Simulation summary

[PBEsol on r2SCAN geometries] Rh interstitial in a-TiO2, net charge +3, Fermi energy at midgap, cell average over ground-state sites (remark: not checked against measurements; a learned potential made the glass): solution energy relative to bulk Rh = -0.16 eV, solution energy relative to an isolated Rh atom = -6.83 eV
[r2SCAN-D4//ωB97X-D3(BJ)] the gas-phase dissociative ionization e⁻ + Mg(OH)(dmap) → Mg(dmap) + OH⁺ + 2 e⁻, dmap: 1-dimethylamino-2-propoxo (remark: not checked against measurements): thermochemical onset at 0 K = 17.72 eV
[RPBE on r2SCAN+rVV10 geometries] short-circuited Rh(110)/Pca2_1-Hf0.5Zr0.5O2(001)/Rh(110) heterostructure, 8 cation planes thick, ordered alloy, fcc Rh strained to fit the film, abrupt single-domain model, polarization counted from cubic fluorite, polarized from bottom to top, with one O moved from the film's outermost layer into the electrode at the bottom interface, one per 79 Å², neutral cell (remark: the same calculation in r2SCAN+rVV10 missed its lab check; an electrode reconstructed; the defect may be spread over several sites): reaction energy for oxygen transfer from the film into the electrode = 3.40 eV
[r2SCAN] Si vacancy on the Mo/Si-terminated (103) surface of C11b MoSi2, bulk-terminated surface (remark: not checked against measurements; may include the magnetism of the slab's underside; uses lower magnetic states in which it wasn't relaxed; this ideal face wouldn't be stable in equilibrium): Vineyard prefactor for hopping along [010] = 8.1 THz, unstable-mode frequency at the saddle point, [010] hop (magnitude) = 2.8 THz
[optB88-vdW//rev-vdW-DF2] bond cleavage in CH3CH(CH3)OH* to yield CH3C(CH3)OH* and H* on Ru(0001) with an acetylacetonate adlayer of 2.5 ligands nm⁻², 1.59 nm² cell, acac: acetylacetonate (remark: the same calculation in rev-vdW-DF2 missed its lab check on clean surfaces' barriers; the barrier may be too high, as the path starts above the reactants' lowest state): activation barrier relative to the adsorbed reactant = 1.46 eV, Ea,app (from the gas-phase reactant) = 0.33 eV
[RPBE//rev-vdW-DF2] MoBr* → Mo* + Br* on Mo(111) (remark: this method puts whole depositions too far uphill): energy of reaction with all species adsorbed separately = 0.13 eV
[r2SCAN] rearranged form of amorphous HfO2 with F, then modified (added HF: 5.0 per nm²), recoil ejection of H from the surface, H atom 2.36 Å below the topmost atom, with 1 H-F bond to the surface, recoil along the outward surface normal, 1.19 nm² cell, 0 K (remark: a learned potential made the glass): H–F internuclear separation for the bond holding it to the surface before the recoil is applied = 1.03 angstrom, initial Bader charge of the H recoil atom = 0.79 e, average QTAIM charge of the F atoms directly bonded to it before the impulse = -0.83 e
[r2SCAN] Cl substituting for Si at the coincidence interface of tetragonal MoSi2(110) with bcc Ta(110), A = 1.06 nm² per solute, coincidence lattice of 3:7 surface meshes, azimuthal rotation 24.7°, Ta strained by 1.4% and -3.1% (remark: this method missed its lab check; an idealized interface, with no sites tried inside the Ta; the conductor would break within itself first): Rice-Wang ΔW_sep per solute, solute retained on the cleaved MoSi2 surface (< 0 embrittling) = -3.60 eV, W_sep(segregated) − W_sep(clean) per unit area, solute on the MoSi2 fracture surface = -0.54 J m⁻²
[r2SCAN] 2D NbOF2 (monolayer, NbOI2 prototype), in a form with the cell's two metals shifted opposite ways, on its own relaxed lattice (remark: not checked against measurements): energy difference ΔE (this structure minus the polar one) = -20.09 meV per 8-atom cell
[r2SCAN+rVV10] ZnO(10-10) (wurtzite, P6_3mc, clean surface), etch step *OH + *OH → *O + H2O(g) (H2O forming from OH and a neighbouring OH; once the site has reacted with 2 HF), 1.34 nm² supercell (remark: the initial surface may have a lower form): energy of the highest occupied state of the initial slab, referenced to vacuum = -6.20 eV, lowest unoccupied level of the slab relative to the vacuum level before reaction = -4.95 eV
[ωB97M-V//r2SCAN+rVV10] bare bixbyite In2O3(111), reaction InCl3(THF)2* + 3 H* (on O) → In vacancy holding 3 H + InCl3(THF)2(g) at a top In atom (originally bonded to 5 O), 1.78 nm² cell (remark: not checked against measurements; a state may be metastable): desorption energy (E_des) of the etch product = 3.04 eV
[r2SCAN] gallium zinc oxide (amorphous, 1 Ga per 5 Zn), Zn atom (bonded to 4 O; 3.01 Å from the defect) at an O vacancy holding one H (charge +1; as H on metal; the missing O was bonded to 2 Ga and 1 Zn; nearest metals Ga at 1.9 Å, Ga at 2.0 Å, Zn at 2.6 Å, Zn at 3.0 Å and Zn at 3.4 Å) (remark: such values missed their lab check; a learned potential made the glass; the sign means little, as η is near 1): ⁶⁷Zn NMR quadrupolar coupling parameter C_Q = -9.3 MHz, quadrupolar asymmetry parameter ηQ = 1
[r2SCAN+rVV10] pristine rhodium (111) substrate, Cl atom (in Cl2Si; bonded to Si, and to Rh of the surface) of reacted SiHCl3 (split into Cl2Si (on Rh), H (on Rh) and Cl (on Rh)), surface coverage 1.01 nm⁻² (remark: other products may be lower): bonded Cl–Si distance = 2.16 angstrom, adsorbate–surface Cl–Rh bond length = 2.52 angstrom, height above the topmost non-hydrogen atom of the adsorbate-free surface = 2.6 angstrom
[r2SCAN] Cl diffusion along the Σ5 (210)[001] symmetric tilt grain boundary in fcc Au (remark: this method missed its lab check): E_seg relative to the most stable bulk Au site (negative = bound) = -0.68 eV
[optB88-vdW//rev-vdW-DF2] H adatom on Si-precovered (10.1 per nm²), Si-terminated PtSi(011) (axes b < a < c), 1.58 nm² surface supercell (remark: the same calculation in rev-vdW-DF2 missed its lab check on clean surfaces): reaction energy of formation from gaseous H2 = -0.48 eV, ΔΔE_ads vs. clean surface (positive = weaker binding) = 0.15 eV
[HSE06] V_N–H pair near the Si3N4/Al0.25Ga0.75N heterointerface on the polar faces, amorphous Si3N4 on Al0.25Ga0.75N(0001) (metal polarity), interface 1, 1.2 Å into the Si3N4 (remark: one site in one model; the defect moves or rebonds away from this site; not checked against measurements): hydrogen binding energy relative to the interstitial 5.7 Å inside amorphous Si3N4, with the Fermi level at the Al0.25Ga0.75N conduction band minimum (positive if bound) = -0.82 eV
[PBEsol] (Be, Si) co-doped layered hexagonal AlN with 8.33% Be and 8.33% Si on the cation sites, layers held flat, zero stress, one Al40Be4Si4N48 special quasirandom structure (SQS) (remark: not checked against measurements): energy relative to the wurtzite-type (B4) structure = 206.1 meV per formula unit
[r2SCAN] cubic ordered In0.25Al0.75As (P-43m, cubic), Bi substitutional on In, alloy with ordered site occupancies: number of unpaired electrons in the +2 charge state = 0.0, number of unpaired electrons in the +1 charge state = 1, number of unpaired electrons in the 0 charge state = 0.0, Bi site-projected magnetic moment inside the PAW augmentation sphere, defect charge +1 = -0.01 μB
[optB88-vdW//rev-vdW-DF2] the reaction Ru(chd)(CO)3(g) + Al(CH3)3(g) → RuAl(s) + C6H6(g) + 1/4 C2H4(g) + 3 CO(g) + 5/2 CH4(g), chd: 1,3-cyclohexadiene (remark: this method missed its lab check, putting depositions too far uphill): electronic energy change of the reaction, ΔE = -0.06 eV, Gibbs free energy of reaction at 200 °C and 1 bar partial pressure of each gas = -3.07 eV, Gibbs free energy of reaction at 300 °C and 1 bar partial pressure of each gas = -3.65 eV, Gibbs free energy of reaction at 400 °C and 1 bar partial pressure of each gas = -4.22 eV
[harmonic transition-state theory on RPBE//rev-vdW-DF2] reaction Mo((CH3)3CN)2(N(CH3)2)2* → Mo((CH3)3CN)2(N(CH3)2)* + N(CH3)2* on Si-terminated Mo5Si3(110) (remark: the barrier may be far too high, as the top wasn't joined to the reactant; no saddle, as the path falls straight to the products): log10 of the backward rate constant in site⁻¹ s⁻¹ at 300 °C and unit coverages = 2.3, log10 of the probability of reaction per surface impingement from the gas at 300 °C = -20.4
[HSE06] O vacancy near the interface of orthorhombic HfO2(100) on amorphous Al2O3, 0.8 Å from interface 1 on the o-HfO2 side, site with 1 Al and 2 Hf neighbours (remark: one site in one model; this method missed its lab check): vertical +1 → 0 transition level above the valence band maximum of orthorhombic HfO2 = 5.81 eV, lattice relaxation energy following the vertical +1 → 0 transition = 1.16 eV, vertical 0 → +1 transition level above the valence band maximum of orthorhombic HfO2 = 3.28 eV, lattice relaxation energy following the vertical 0 → +1 transition = 1.37 eV, offset ΔQ of the potential energy minima in the configuration coordinate diagram, +1/0 = 4.2 amu^½ Å
[r2SCAN+rVV10] amorphous GeO2, reaction Ge-O + HBr → Ge-Br + H-O of one molecule with one Ge-O bond, at one 1.76 Å bond picked as typical, with the attacked Ge bonded to 4 O, and the leaving O to 2 Ge at an angle of 116° to the bond, with the molecule beside it, before it reacts (remark: a learned potential made the glass): partial charge of the attacked germanium from Bader analysis = 2.49 e, Bader charge on the leaving O atom = -1.23 e, AIM charge on the bromine atom from the reactant molecule = -0.15 e, partial charge (Bader) on the transferred H = 0.18 e
[rev-vdW-DF2] step Ir(acac)(CO)2* → Ir(CO)2* + acac* on an Ir(111) slab carrying 3.7 preadsorbed NH per nm², 1.61 nm² cell, acac: acetylacetonate (remark: this method missed its lab check on clean surfaces' barriers; the layer has a lower arrangement that the search missed; the barrier may be far too high, as the path may not begin at the reactant's lowest pose; the layer rearranges into a higher form than its reference, and a lower one may exist; the search may have missed a lower arrangement of the layer; DFT didn't follow the whole path): activation barrier relative to the adsorbed reactant = 1.52 eV, Ea,app (from the gas-phase reactant) = -1.11 eV, difference in gas-referenced transition-state energy between the covered and clean surfaces (covered − clean) = 0.72 eV
[r2SCAN] amorphous In-Ga-Zn-O (In:Ga:Zn = 1:4:1), O atom (bonded to 1 In, 1 Ga and 2 Zn at 1.82 to 2.24 Å), no defects, quench #6 (remark: such values missed their lab check; a learned potential made the glass): ¹⁷O C_Q = -2.01 MHz, quadrupolar asymmetry parameter ηQ = 0.60
[ωB97X-D3(BJ)] gaseous IrH2(CH3)(PF3)3: permanent electric dipole moment (μ) = 0.91 D
[PBEsol ΔSCF on r2SCAN+rVV10 geometries] bare MgO(100) surface, surface O atom (bonded to 4 Mg, and to Si of the adsorbate; 0.7 Å above the adsorbate-free surface's top heavy atom) beside the adsorbed product of the step Si2Cl6 → SiCl3* + SiCl3* (SiCl3 = trichlorosilyl), surface coverage 0.71 nm⁻² (remark: its lab check passed, but had no case like this; the product may have lower forms): BE(O 1s) relative to E_vac of the surface prior to adsorption (single-line experimental calibration) = 536.48 eV, O 1s relative binding energy (substrate line set to zero) = 2.44 eV
[HSE06-D3(BJ)//r2SCAN+rVV10] Si0.5Ge0.5(100) p(2×2), clean, with buckled (asymmetric) dimers, etch step (*Ge)2(*SiF)GeF → the surface without it + GeF2(g) (GeF2 leaving, with its neighbour's F; once the site has reacted with 1 F2), 1.22 nm² supercell (remark: its k-points omit Γ, so the gap may be too wide; one random arrangement of the alloy): calculated initial thin-slab band gap including surface states = 1.04 eV, energy of the highest occupied state of the initial slab, referenced to vacuum = -5.90 eV, lowest unoccupied level of the slab relative to the vacuum level before reaction = -4.86 eV
[PBEsol ΔSCF on r2SCAN+rVV10 geometries] bare Pt(111), surface Pt atom (bonded to 9 Pt, and to F of the adsorbate; 0.1 Å above the adsorbate-free surface's top heavy atom; one of 2 alike) beside reacted XeF2 (split into Xe (on Pt) and 2 × F (on Pt)), coverage 0.94 per nm² (remark: its lab check passed, but had no case like this; other products may be lower): binding energy of the Pt 4f7/2 photoemission line (zero at the Fermi level, calibrated using one measured line) = 71.40 eV, Pt 4f7/2 relative binding energy (substrate line set to zero) = 0.34 eV
[HSE06 ΔSCF on r2SCAN+rVV10 geometries] bare Ge(100), with buckled dimers (p(2×2)), C atom (bonded to 3 H and N; one of 8 alike) of intact adsorbed Sn(NMe2)4, coverage 0.78 per nm² (remark: its lab check passed, but had no case like this; at best metastable, as a reacted form is lower; less sure, as electrons probably drifted into a level that the hole pulls down): BE(C 1s) relative to E_vac of the surface prior to adsorption (single-line experimental calibration) = 291.12 eV
[r2SCAN+rVV10//rev-vdW-DF2] the reaction Zn(C2H5)(acac)* → Zn(C2H5)* + acac* on Co(0001), acac: acetylacetonate (remark: the same calculation in rev-vdW-DF2 missed its lab check; the path may not begin at the reactant's pose; no saddle, as the path falls straight to the products; the top lies below the separated reactants or products): maximum energy along the proposed reaction path, relative to the gas-phase reactant = -1.92 eV
[r2SCAN+rVV10] wurtzite Al0.67Sc0.33N(0001) capacitor with short-circuited Mo(110) electrodes, 8 cation planes thick, ordered alloy with zigzag chains of the rarer cation, bcc Mo strained to fit the film, abrupt single-domain model, with Nb in place of the metal of the electrode's first plane at its top interface, polarized toward the top interface, planes counted from the interface that the polarization points away from (remark: not checked against measurements): Bader charge averaged over the cations in cation plane 1 = 2.18 e, Bader charge averaged over the cations in cation plane 2 = 2.23 e, Bader charge averaged over the cations in cation plane 3 = 2.23 e, Bader charge averaged over the cations in cation plane 4 = 2.22 e, Bader charge averaged over the cations in cation plane 5 = 2.22 e, Bader charge averaged over the cations in cation plane 6 = 2.22 e
[r2SCAN] missing oxygen atom with 2 added hydrogen atoms near the interface of SiO2 with the polar faces of Al0.25Ga0.75N, amorphous SiO2 on Al0.25Ga0.75N(0001) (metal polarity), interface 1, 1.0 Å into the SiO2 (remark: one site in one model; shallow levels aren't counted; the passivant doesn't stay bonded at the defect; includes a wider rearrangement of the stack): q(EF = E_VBM), Al0.25Ga0.75N = 4 e, charge state with the lowest formation energy for EF at the CBM of Al0.25Ga0.75N = 0.00 e